Computed values

[HSE06-D3(BJ)//r2SCAN+rVV10] hydroxylated α-Al2O3 substrate, (0001) face, bridging OH site density 15.3 nm⁻², reaction O-H* + O-ZnEt* → (O)2Zn* + C2H6 (later ligand exchange; following O-H* + ZnEt2 → O-ZnEt* + C2H6; the grafted Zn is bonded to one O and two OH of the surface), 1.37 nm² cell (remark: r2SCAN+rVV10 missed its lab check on barriers): activation barrier = 1.38 eV, reverse barrier (from the adsorbed products) = 1.28 eV
[HSE06-D3(BJ)//r2SCAN+rVV10] SiO2(101) surface (α-cristobalite) bearing 4.9 OH/nm² as single silanols, reaction O-H* + SiMe3(NC4H8) → O-SiMe3* + pyrrolidine (first ligand exchange), 1.63 nm² cell (remark: r2SCAN+rVV10 missed its lab check on barriers; a higher saddle may lie on the way; a lower path may exist): activation barrier (from the adsorbed state) = 0.54 eV, transition-state energy (relative to the separated reactants) = -0.57 eV
[HSE06-D3(BJ)//r2SCAN+rVV10 with a ωB97M-V cluster correction] H-terminated Ge(110) except at the reaction site, reaction SiH4(g) → SiH3* + H* (dissociative adsorption) at two bonded surface atoms (bare Ge and bare Ge), 1.36 nm² cell (remark: r2SCAN+rVV10 missed its lab check on barriers): activation barrier (from the adsorbed state) = 0.93 eV, transition-state energy (relative to the separated reactants) = 0.56 eV, reverse barrier = 2.25 eV, overall barrier (largest rise from any state to a later one) = 0.93 eV
[r2SCAN+rVV10] pristine (100) surface of TiN, reaction MoF6 → MoF6* (between the inhibitors) at a full inhibitor layer of aniline (bound by aniline → C6H6N* + ½ H2; 4.5 per nm²), less one molecule per cell,, 1.78 nm² cell (remark: not checked against measurements; the adsorbed precursor is ionized, so this holds only at about one per cell; the top may be a constrained point on the way into the layer): activation barrier (from the adsorbed state) = 0.02 eV
[HSE06-D3(BJ)//r2SCAN+rVV10] H-terminated Si(110) (one H per surface Si atom), etch step (*Si)(*SiH)2SiH + MeOH(g) → (*Si)(*SiH)2Si(OCH3) + H2(g) (MeOH replacing H), 1.25 nm² cell (remark: r2SCAN+rVV10 missed its lab check on barriers): activation barrier (from the adsorbed state) = 1.60 eV, transition-state energy (relative to the separated reactants) = 1.39 eV, reverse barrier (from the adsorbed products) = 2.02 eV, overall barrier (largest rise from any state to a later one, desorption included) = 1.60 eV
[RPBE//r2SCAN+rVV10] bare Co(0001), reaction MoO2Br2 → MoOBr2* + O*, 0.84 nm² cell (remark: r2SCAN+rVV10 missed its lab check on barriers; from a constrained structure, not a true saddle; the adsorbed molecule has a nearly broken bond): activation barrier (from the adsorbed state) = 0.73 eV
[rev-vdW-DF2//r2SCAN+rVV10] hydroxylated monoclinic HfO2(-111), with 2.3 terminal OH and 2.3 bridging OH per nm², reaction O-H* + AlEt3 → O-AlEt2* + C2H6 (first ligand exchange), 1.31 nm² cell (remark: r2SCAN+rVV10 missed its lab check on barriers; other bonds change too): activation barrier (from the adsorbed state) = 0.40 eV, transition-state energy (relative to the separated reactants) = -1.35 eV, reverse barrier (from the adsorbed products) = 0.97 eV
[RPBE//r2SCAN+rVV10] Mo(110) with 3.6 F per nm² on its terrace, etch step *MoF3 + *F → MoF4(g) (the Mo is an adatom, and takes F from the terrace), 1.12 nm² cell (remark: not checked against measurements; a structure isn't fully relaxed): activation barrier = 0.25 eV, reverse barrier (from the adsorbed products) = 0.13 eV
[HSE06-D3(BJ)//r2SCAN+rVV10] amorphous Si2N2O with 1.7 NH2, 3.4 OH and 3.4 NH per nm², reaction aniline → NHPh* + H* (by N-H scission, opening one of the surface's Si-N bonds), 1.18 nm² cell (remark: r2SCAN+rVV10 missed its lab check on barriers; its edge-sharing tetrahedra may be unusually reactive; one patch of a glass that a learned potential made; the slab has a lower form): activation barrier (from the adsorbed state) = 1.76 eV, transition-state energy (relative to the separated reactants) = 0.85 eV
[optB88-vdW//r2SCAN+rVV10] amorphous Si3N4 with 4.3×10¹⁴ cm⁻² NH2 and 4.3×10¹⁴ cm⁻² NH, reaction FC6H4NH2 → C6H5FN* + H* (by N-H scission, opening one of the surface's Si-N bonds), 1.16 nm² cell (remark: r2SCAN+rVV10 missed its lab check on barriers; a lower path may exist; its edge-sharing tetrahedra may be unusually reactive; one patch of a glass that a learned potential made; the adsorbed and transition states count from slightly different forms of the surface; the slab has a lower form): activation barrier (from the adsorbed state) = 1.59 eV
[HSE06-D3(BJ)//r2SCAN+rVV10] hydroxylated monoclinic ZrO2(-111), with 4.5 bridging OH per nm², reaction O-Zr(C5H5)(NMe2)2* + H2O → O-Zr(C5H5)(NMe2)(OH)* + HNMe2 (co-reactant's ligand exchange; following O-H* + ZrCp(NMe2)3 → O-Zr(C5H5)(NMe2)2* + HNMe2; the grafted Zr is bonded to two O of the surface), 1.33 nm² cell (remark: r2SCAN+rVV10 missed its lab check on barriers; a higher saddle may lie on the way; the barrier may be largely the molecule's release from another site): activation barrier (from the adsorbed state) = 1.81 eV, transition-state energy (relative to the separated reactants) = 0.66 eV, reverse barrier (from the adsorbed products) = 0.81 eV
[RPBE//r2SCAN+rVV10] Cl-covered Si(001)-2×1, reaction H(g) + Cl* → HCl(g) (abstraction by a radical) at a surface Ge atom next to Si, 2.36 nm² cell (remark: r2SCAN+rVV10 missed its lab check on barriers): activation barrier (from the adsorbed state) = 0.05 eV, transition-state energy (relative to the separated reactants) = 0.13 eV, reverse barrier (from the adsorbed products) = 1.31 eV, overall barrier (largest rise from any state to a later one, desorption included) = 0.13 eV
[r2SCAN+rVV10] bare Cu(111), reaction HfCp(NMe2)3 → C11H22HfN3* + H* (by C-H scission; HfCp(NMe2)3 = (cyclopentadienyl)tris(dimethylamido)hafnium) at a full inhibitor layer of CF3COOH (bound by CF3COOH → C2O2F3* + ½ H2; 6.1 per nm²), less one molecule per cell,, 1.48 nm² cell (remark: not checked against measurements; an unconfirmed saddle; the adsorbed precursor is ionized, so this holds only at about one per cell; the inhibitors move aside, over an unknown barrier): activation barrier (from the adsorbed state) = 0.88 eV
[rev-vdW-DF2//r2SCAN+rVV10] Pt(111) with 8.4 F per nm² on its terrace, etch step *PtF4 + *F → PtF5(g) (the Pt is an adatom, and takes F from the terrace), 1.07 nm² cell (remark: not checked against measurements; a higher saddle may lie on the way; its electronic state is in doubt): activation barrier = 0.59 eV, reverse barrier (from the adsorbed products) = 0.40 eV
[RPBE//r2SCAN+rVV10] otherwise clean Ge(001) 2×1 surface with one substitutional B atom dimerised with the first atom, reaction H* + H* → H2(g) (recombinative desorption) at neighbouring atoms of two dimers in one row (Ge-H and Ge-H), 2.56 nm² cell (remark: r2SCAN+rVV10 missed its lab check on barriers): activation barrier = 1.36 eV, reverse barrier (from the adsorbed products) = 0.78 eV
[r2SCAN+rVV10] bare W(110), reaction Hf(NMe2)4 → C8H23HfN4* + H* (by C-H scission; Hf(NMe2)4 = tetrakis(dimethylamido)hafnium) at a full inhibitor layer of CF3COOH (bound by CF3COOH → C2OF3* + O* + ½ H2; 3.4 per nm²), less one molecule per cell,, 1.48 nm² cell (remark: not checked against measurements; the adsorbed precursor is ionized, so this holds only at about one per cell): activation barrier (from the adsorbed state) = 0.15 eV
[optB88-vdW//r2SCAN+rVV10] Cu2O(100) with 5.6×10¹⁴ cm⁻² bridging OH (copper native oxide model), reaction CoCp(CO)2 → Co(C5H5)(CO)* + CO (CoCp(CO)2 = dicarbonyl(cyclopentadienyl)cobalt), 1.43 nm² cell (remark: r2SCAN+rVV10 missed its lab check on barriers; a structure isn't fully relaxed): activation barrier (from the adsorbed state) = 1.19 eV, transition-state energy (relative to the separated reactants) = 0.36 eV
[RPBE//r2SCAN+rVV10] pristine (110) surface of RuO2, reaction H2 → H* + H*, 1.18 nm² cell (remark: r2SCAN+rVV10 missed its lab check on barriers; its electronic state is in doubt; r2SCAN+rVV10's magnetism here may be an artefact): activation barrier (from the adsorbed state) = 0.39 eV, transition-state energy (relative to the separated reactants) = 0.22 eV
[HSE06-D3(BJ)//r2SCAN+rVV10] bare anatase TiO2(101), ligand transfer O* + SO2Cl2 → O-SO2Cl* + Cl*, which hands Cl to a top Ti atom (originally bonded to 5 O), 1.55 nm² cell (remark: not checked against measurements): activation barrier (from the adsorbed state) = 1.17 eV, transition-state energy (relative to the separated reactants) = 0.38 eV, reverse barrier = 2.22 eV, overall barrier (largest rise from any state to a later one) = 1.17 eV
[rev-vdW-DF2 on r2SCAN+rVV10 geometries] borophosphosilicate glass with three B and two P to 14 Si (modelled as Si28B6P4O75), reaction B-O + HCl → B-Cl + H-O of one molecule with one B-O bond, at the bond with the lowest transition state found (remark: barely checked against measurements; the glass is a bond-switching model; probably about 0.2 eV too low, to judge by coupled cluster on molecules; the attacked bond doesn't fully break): activation barrier (from the molecule's lowest state beside the bond) = 0.93 eV
[RPBE//r2SCAN+rVV10] clean C54-TiSi2(001) surface, reaction Mo(cht)(CO)3 → Mo(cht)(CO)2* + CO* (Mo(cht)(CO)3 = tricarbonyl(cycloheptatriene)molybdenum), 1.57 nm² cell (remark: r2SCAN+rVV10 missed its lab check on barriers; a lower, reacted state exists; a structure isn't fully relaxed; includes a rearrangement of the surface; its electronic state is in doubt; other bonds change too; the adsorbed molecule has a nearly broken bond; the slab has a lower form): activation barrier (from the adsorbed state) = 0.18 eV